Simulation summary

Crystal & Case & Functional & Remark & Result \\
\hline
amorphous Ga-Zn oxide (Ga:Zn = 1:1) & Zn atom (bonded to 5 O; 3.46 Å from the defect) at an O vacancy holding one H (charge -1; as H on metal; the missing O was bonded to 2 Ga and 1 Zn; nearest metals Zn at 1.7 Å, Ga at 1.7 Å, Ga at 2.1 Å, Zn at 3.4 Å and Ga at 3.5 Å) & DFT (r2SCAN) & such values missed their lab check; a learned potential made the glass; metals trap two of the electrons & quadrupole coupling C_Q of ⁶⁷Zn 18.8 MHz; field-gradient asymmetry η 0.65 \\
amorphous ternary oxide containing indium and zinc in a mole ratio of 1 to 2 & Zn atom (bonded to 4 O; 3.33 Å from the defect) at interstitial H (charge +1; as a hydroxyl; nearest metals Zn at 2.2 Å, Zn at 2.5 Å, In at 2.6 Å, In at 2.6 Å and In at 2.8 Å) & DFT (r2SCAN) & such values missed their lab check; a learned potential made the glass & quadrupole coupling C_Q of ⁶⁷Zn -8.5 MHz; field-gradient asymmetry η 0.67 \\
amorphous indium gallium zinc oxide with an atomic ratio of In:Ga:Zn = 5:1:6 & Zn atom (bonded to 4 O at 1.98 to 2.00 Å), defect-free, quenched sample 7 & HSE06 on r²SCAN geometries & such values missed their lab check; a learned potential made the glass & quadrupole coupling C_Q of ⁶⁷Zn -13.5 MHz \\
amorphous In-Zn oxide (In:Zn = 1:1) & Zn atom (bonded to 4 O; 3.74 Å from the defect) at an O vacancy holding one H (charge +1; as H on metal; the missing O was bonded to 1 In and 2 Zn; nearest metals Zn at 1.7 Å, Zn at 1.9 Å, In at 2.2 Å, Zn at 3.3 Å and Zn at 3.5 Å) & LAK on r²SCAN geometries & such values missed their lab check; a learned potential made the glass & quadrupole coupling C_Q of ⁶⁷Zn 22.0 MHz \\
amorphous InGaZnO4 of low density (4.75 g/cm³) & Zn atom (bonded to 4 O; 3.07 Å from the defect) at an O vacancy holding one H (charge -1; as H on metal; the missing O was bonded to 3 In; nearest metals In at 1.7 Å, In at 1.7 Å, In at 2.2 Å, Zn at 3.1 Å and Zn at 3.3 Å) & LAK on r²SCAN geometries & such values missed their lab check; a learned potential made the glass; it may ionize in a larger cell; metals trap two of the electrons, and in HSE06 such forms are almost never as stable as charge +1 & quadrupole coupling C_Q of ⁶⁷Zn 10.8 MHz \\
amorphous indium gallium zinc oxide with an atomic ratio of In:Ga:Zn = 2:1:3 & Zn atom (with a share of the trapped electrons; neighbours O at 1.92, 2.03 and 2.11 Å; nearest metal In at 2.49 Å; 4.28 Å from the defect) at interstitial H (charge -1; as a hydroxyl; nearest metals In at 2.3 Å, In at 2.5 Å, Zn at 2.5 Å, Zn at 2.6 Å and Zn at 2.7 Å) & DFT (r2SCAN) & such values missed their lab check; a learned potential made the glass; metals trap two of the electrons, and in HSE06 such forms are almost never as stable as charge +1 & quadrupole coupling C_Q of ⁶⁷Zn -25.6 MHz; field-gradient asymmetry η 0.44 \\
amorphous indium gallium zinc oxide with an atomic ratio of In:Ga:Zn = 1:4:1 & Zn atom (bonded to 4 O; 2.67 Å from the defect) at interstitial H (charge -1; as a hydroxyl; nearest metals Zn at 2.4 Å, Ga at 2.5 Å, In at 2.6 Å, Zn at 2.7 Å and Zn at 2.7 Å) & LAK on r²SCAN geometries & such values missed their lab check; a learned potential made the glass; it may ionize in a larger cell; metals trap two of the electrons, and in HSE06 such forms are almost never as stable as charge +1 & quadrupole coupling C_Q of ⁶⁷Zn 32.0 MHz \\
amorphous indium gallium zinc oxide with an atomic ratio of In:Ga:Zn = 10:1:1 & Zn atom (neighbours O at 1.93, 1.97, 2.01 and 2.02 Å; nearest metal In at 3.07 Å; 2.23 Å from the defect) at an O vacancy (charge +2; the missing O was bonded to 2 In and 1 Zn; nearest metals Zn at 2.2 Å, In at 2.3 Å, In at 2.9 Å, Ga at 3.0 Å and In at 3.6 Å) & HSE06 on r²SCAN geometries & such values missed their lab check; a learned potential made the glass & quadrupole coupling C_Q of ⁶⁷Zn 27.3 MHz; field-gradient asymmetry η 0.25 \\
amorphous Ga-Zn oxide (Ga:Zn = 1:5) & Zn atom (bonded to 4 O; 3.07 Å from the defect) at an O vacancy holding two H (charge 0; as two H on metals; the missing O was bonded to 1 Ga and 3 Zn; nearest metals Ga at 1.6 Å, Zn at 2.1 Å, Zn at 2.2 Å, Zn at 3.0 Å and Zn at 3.5 Å) & LAK on r²SCAN geometries & such values missed their lab check; a learned potential made the glass; includes a lasting rearrangement of the glass & quadrupole coupling C_Q of ⁶⁷Zn 16.5 MHz \\
amorphous ternary oxide containing indium and zinc in a mole ratio of 1 to 5 & Zn atom (bonded to 4 O; 3.79 Å from the defect) at interstitial H (charge +1; as a hydroxyl; nearest metals Zn at 2.3 Å, Zn at 2.4 Å, Zn at 2.8 Å, Zn at 2.8 Å and Zn at 2.8 Å) & DFT (r2SCAN) & such values missed their lab check; a learned potential made the glass & quadrupole coupling C_Q of ⁶⁷Zn -18.9 MHz; field-gradient asymmetry η 0.67 \\
amorphous ternary oxide containing gallium and zinc in a mole ratio of 1 to 2 & Zn atom (bonded to 4 O at 1.95 to 2.02 Å), defect-free, quenched sample 6 & HSE06 on r²SCAN geometries & such values missed their lab check; a learned potential made the glass & quadrupole coupling C_Q of ⁶⁷Zn 22.1 MHz \\
amorphous ternary oxide containing gallium and zinc in a mole ratio of 2 to 1 & Zn atom (bonded to 4 O at 1.93 to 1.98 Å), defect-free, quenched sample 6 & HSE06 on r²SCAN geometries & such values missed their lab check; a learned potential made the glass & quadrupole coupling C_Q of ⁶⁷Zn -16.3 MHz \\